compound; space group; system; functional; remark; result; experiment
LaRh2Sn4 intermetallic; Pnma, orthorhombic; (1 0 0) face, Sn-terminated, with RhSn beneath; r²SCAN; -; work function φ 4.52 eV; -
AgV3O8; P21/m; (100) surface, ending in O over V, from the bulk band edges; r²SCAN; -; IP 6.54 eV; -
VO12S3; P-1, triclinic; (0 1 0) face, O-terminated, with O and O beneath; r²SCAN+rVV10; -; surface energy per unit area 0.12 J/m2; -
barium copper tin selenide BaCu2SnSe4; Ama2, orthorhombic; -; r²SCAN+rVV10; -; "calculated min. direct gap 0.82 eV; calculated Eg (with SOC) 0.78 eV"; band gap = 1.72 eV (orthorhombic)
Sr3W2O9; C2/c; Cl on O's site, site 8f at 0.16 0.01 0.41, in the growth that favours it most; r²SCAN with HSE06 band edges; further charges may be stable; formation energy ΔEf with the Fermi level at the center of the bandgap 1.06 eV; -
ZnV1.75Al0.25O4; I41/a; random alloy; r²SCAN+U; -; ΔEf -2.41 eV atom⁻¹; -
InSe3; P1; Se vacancy, site 1a at 0.98 0.73 0.35, in the growth that favours it most; r²SCAN+rVV10 with HSE06 band edges; further charges may be stable; defect formation energy of the -4 charge state for EF at the valence band edge 5.43 eV; -
changchengite (IrBiS); -; H in an interstitial position, in the growth that favours it most; r²SCAN with HSE06 band edges; -; "defect formation energy of the +1 charge state for EF at the valence band edge 0.87 eV; defect formation energy of the 0 charge state for EF at the valence band edge 2.26 eV; defect formation energy of the -1 charge state for EF at the valence band edge 3.85 eV"; -
ordered Mg0.5Cd0.5GeAs2; I-4, tetragonal; (1 1 0) face, As-terminated, with MgGe beneath, from the bulk band edges; r²SCAN+rVV10; -; CBM depth below vacuum 4.31 eV; -
scandium nickel silicide Sc2NiSi2; C2/m, monoclinic; (2 0 -1) face, Sc-terminated, with ScSi beneath; r²SCAN; -; vertical relaxation of surface scandium (negative towards the centre of the slab) -0.16 angstrom; -
AuSbO3; C2/m, monoclinic; antisite Sb on the Au sublattice, in equilibrium with the phases into which the crystal would decompose; r²SCAN with HSE06 band edges; "further charges may be stable; The perfect crystal gains by a distortion that a defect or a carrier set off in another calculation, so it is probably unstable at 0 K, and these numbers are for the undistorted form"; defect formation energy of the +2 charge state for EF at the valence band edge 3.40 eV; -
barium zirconium nitride Ba4ZrN4; P-1, triclinic; (0 1 1) face, Ba-terminated, with Ba and N beneath; r²SCAN; The ionisation energy lies outside the usual range, so it may be wrong; vertical relaxation of surface barium (negative towards the centre of the slab) -0.13 angstrom; -
Ga2SbAs; I-42d; (110) surface, ending in Ga over SbAs, from the bulk band edges; HSE06; -; CBM depth below vacuum 3.93 eV; -
Cu2CdSnSe2S2; C2; N on Se's site; DD-RSH-CAM; -; "charge-state transition level (0/−) referenced to the VBM 1.02 eV; charge-state transition level (0/−) under the CBM 0.18 eV"; -
magnesium zinc telluride MgZn2Te3; Cc, monoclinic; (0 1 0) face, ZnTe-terminated, with ZnTe beneath, from the bulk band edges; r²SCAN+rVV10; -; CBM depth below vacuum 3.51 eV; -
Ca2Pb intermetallic; Pnma, orthorhombic; self-trapped hole polaron; r²SCAN; no self-trapped carrier was found; polaron self-trapping energy 0.00 eV; -
Ta0.5Nb0.5Ge2; P6222; random alloy; r²SCAN; -; "mean first-shell distance R for Ta–Ge pairs 2.80 angstrom; mean first-shell distance R for Nb–Ge pairs 2.79 angstrom"; -
SrPd2Ge2; I4/mmm; (001) surface, ending in Sr over Ge; r²SCAN; -; work function φ 2.38 eV; -
N2H8PaF7; P2_1/c, monoclinic; (1 0 -1) face, F-terminated, with F beneath, from the bulk band edges; HSE06; -; IP 10.40 eV; -
delta-TaN; Fm-3m; dilute Zr solute on Ta's site; r²SCAN; with a chemical potential of -0.6 eV for the replaced atom; heat of solution ΔH_sol from the pure element -2.64 eV; -
Zr2N2Se; P6_3/mmc, hexagonal; F atom occupying a Se lattice site, in the growth that favours it most; r²SCAN with HSE06 band edges; -; formation energy ΔEf with the Fermi level at the center of the bandgap 0.24 eV; -
gallium fluoride GaF3; R-3c, rhombohedral; Si atom occupying a Ga lattice site; r²SCAN with HSE06 band edges; further charges may be stable; "ZPL position for hole capture by a center of charge 0 7.02 eV; Franck–Condon shift for hole capture at charge 0 2.10 eV; mean energy of the phonons coupled to hole capture by a centre of charge 0 60 meV; Huang–Rhys factor S (lower bound, hole capture, q = 0) 34.7; classical barrier for nonradiative hole capture in charge state 0 2.89 eV; emission peak energy for radiative hole capture in charge state 0 4.92 eV"; -
Sc5Sn3 intermetallic; P6_3/mcm, hexagonal; (0001) face, terminated by a half layer of Sc, with Sc3Sn3 beneath; r²SCAN; -; vertical relaxation of surface scandium (negative towards the centre of the slab) -0.13 angstrom; -
Bi2S2.688Se0.312; Pnma, orthorhombic; random-alloy phase; HSE06; -; "calculated Eg (with SOC) 1.44 eV; calculated min. direct gap 1.97 eV; calculated bandgap bowing coefficient b 0.49 eV"; -
ScNiON; P4/mmm, tetragonal; (1 1 0) face, ScNiON-terminated, with ScNiON beneath, from the bulk band edges; r²SCAN; -; CBM depth below vacuum 3.09 eV; -
minrecordite (CaZnC2O6); -; (0001) face, terminated by a half layer of Zn, with CO3 beneath, from the bulk band edges; r²SCAN; -; IP 6.59 eV; -
Sr7In3O2; Cmmm; (110) surface, ending in half a plane of Sr over SrO, Sr and In; r²SCAN; -; work function φ 2.41 eV; -
cesium gallium antimonide Cs6GaSb3; P2_1/m, monoclinic; (1 0 -1) face, Cs-terminated, with 2 Cs, Sb, Cs and 2 Sb beneath, from the bulk band edges; HSE06; -; CBM depth below vacuum 0.78 eV; -
Lu0.5Y1.5O3; Ia-3, cubic; random-alloy phase; r²SCAN; -; "mean first-shell distance R for Y–O pairs 2.28 angstrom; mean first-shell distance R for Lu–O pairs 2.25 angstrom"; -
iron aluminum silicide Fe3Al2Si3; P-1, triclinic; In atom occupying a Si lattice site, site 2i at 0.46 0.59 0.65; r²SCAN with HSE06 band edges; further charges may be stable; "ZPL position for hole capture by a center of charge -2 0.61 eV; Franck–Condon shift for hole capture at charge -2 0.11 eV; mean energy of the phonons coupled to hole capture by a centre of charge -2 42 meV; Huang–Rhys factor S (lower bound, hole capture, q = -2) 2.7; classical barrier for nonradiative hole capture in charge state -2 0.55 eV; emission peak energy for radiative hole capture in charge state -2 0.50 eV"; -
omega-Ti; -; (10-10) face, Ti-terminated, with Ti beneath; r²SCAN; -; work function φ 3.57 eV; Ti (P63/mmc): work function = 4.33 eV (approximate)
L21 GaMnCo2; -; (1 1 1) face, terminated by a half layer of Mn, with Co beneath; r²SCAN; -; work function φ 4.07 eV; -